crystal  system  functional  remark  vacuum-level shift upon adsorption (vs. the adsorbate-free surface) [eV]
hydroxylated α-cristobalite SiO2(101) (single silanols, 4.9 OH/nm²)  adsorbed product of the step O-Sb(OEt)2* + H2S → O-Sb(OEt)(SH)* + EtOH (earlier: Sb(OEt)3 binds at O-H and loses OEt as EtOH), adsorbed at an areal density of 0.61/nm²  r²SCAN on r²SCAN+rVV10 geometries  the product may have lower forms  -0.29
clean InP(110)  adsorbed product of the step WF6 → WF5* + F*, adsorbed at an areal density of 0.68/nm²  r²SCAN on r²SCAN+rVV10 geometries  the product may have lower forms  0.70
ZrO2(-111) (monoclinic, clean surface)  intact adsorbed TiCl4, adsorbed at an areal density of 0.75/nm²  r²SCAN on r²SCAN+rVV10 geometries  -  0.52
hydroxyl-covered anatase TiO2(001) with a terminal OH density of 4.7 × 10¹⁴ cm⁻²  adsorbed product of the step O-H* + SiH2Cl2 → O-SiH2Cl* + HCl, adsorbed at an areal density of 0.78/nm²  r²SCAN on r²SCAN+rVV10 geometries  the real surface's full reconstruction is left out; the product may have lower forms  0.16
hydroxylated monoclinic HfO2(-111), with 2.3 terminal OH and 2.3 bridging OH per nm²  intact adsorbed SiMe3(OH), coverage 0.76 per nm²  r²SCAN on r²SCAN+rVV10 geometries  -  -0.49
hydroxylated α-Al2O3(0001) slab carrying 15.3 bridging OH groups per square nanometer of surface  adsorbed product of the step O-H* + O-TaCl4* → (O)2TaCl3* + HCl (earlier: TaCl5 binds at O-H and loses Cl as HCl), adsorbed at an areal density of 0.73/nm²  r²SCAN on r²SCAN+rVV10 geometries  the product may have lower forms  1.43
bare GaAs(110)  intact adsorbed ZrCl4, coverage 0.74 per nm²  r²SCAN on r²SCAN+rVV10 geometries  -  0.48
bare β-Si3N4(0001)  reacted CF4 (split into CF2 (on N) and 2 × F (on Si)), coverage 0.67 per nm²  r²SCAN on r²SCAN+rVV10 geometries  the surface is metastable, as it has a lower form; other products may be lower  0.12
chlorine-passivated Ge(100)-2×1 surface with a single Cl on every dimer atom  reacted RuO4 (inserted into a surface bond), adsorbed at an areal density of 0.78/nm²  r²SCAN on r²SCAN+rVV10 geometries  other products may be lower  0.08
bare MgO(100)  intact adsorbed SiH3(NMe2), coverage 0.71 per nm²  r²SCAN on r²SCAN+rVV10 geometries  -  0.21
hydroxylated hexagonal La2O3(0001), with 10.0 OH per nm²  adsorbed product of the step O-AlMe2* + H2O → O-AlMe(OH)* + CH4 (earlier: AlMe3 monomer binds at O-H and loses Me as CH4), coverage 0.83 per nm²  r²SCAN on r²SCAN+rVV10 geometries  one of several forms of this termination; the surface is metastable, as it has a lower form; the product may have lower forms  0.35
chlorine-passivated Si(111) surface with one Cl per outermost Si atom  reacted XeF2 (split into Xe (with no bond to the surface) and 2 × F (on Si)), adsorbed at an areal density of 0.87/nm²  r²SCAN on r²SCAN+rVV10 geometries  other products may be lower  0.29
a-Ta2O5 with OH coverage of 4.7 nm⁻²  adsorbed product of the step O-H* + O-AlMe2* → (O)2AlMe* + CH4 (earlier: AlMe3 monomer binds at O-H and loses Me as CH4), adsorbed at an areal density of 0.79/nm²  r²SCAN on r²SCAN+rVV10 geometries  one small patch, and a learned potential made the glass; the surface is metastable, as it has a lower form; the product may have lower forms  0.44
hydroxylated wurtzite ZnO(10-10), with 3.0 terminal OH, 3.0 bridging OH and 3.0 H2O per nm² of surface  reacted hexafluoroacetylacetone (enol) (split into C5HF6O2 (on Zn) and H (on O)), adsorbed at an areal density of 0.75/nm²  r²SCAN on r²SCAN+rVV10 geometries  other products may be lower  0.10
clean GaN(10-10)  intact adsorbed GaMe3, adsorbed at an areal density of 1.01/nm²  r²SCAN on r²SCAN+rVV10 geometries  at best metastable, as a reacted form is lower  0.17
dimerized (100) surface of Si0.5Ge0.5 with (2×1) periodicity and one chlorine atom adsorbed on each dimer atom  intact adsorbed O2, adsorbed at an areal density of 0.82/nm²  r²SCAN on r²SCAN+rVV10 geometries  one random arrangement of the alloy; at best metastable, as a reacted form is lower; a bond of the surface opens  -0.15
bare (010)-oriented β-Ga2O3 surface  intact adsorbed HfCl4, adsorbed at an areal density of 0.73/nm²  r²SCAN on r²SCAN+rVV10 geometries  the surface is metastable, as it has a lower form; at best metastable, as a reacted form is lower; a bond of the surface opens  0.43
4H-SiC (11-20), clean  intact adsorbed HfCl4, adsorbed at an areal density of 0.93/nm²  r²SCAN on r²SCAN+rVV10 geometries  -  -0.12
clean In0.5Ga0.5As(110)  intact adsorbed acetylacetone (enol), adsorbed at an areal density of 0.69/nm²  r²SCAN on r²SCAN+rVV10 geometries  the alloy is an ordered stand-in  -1.05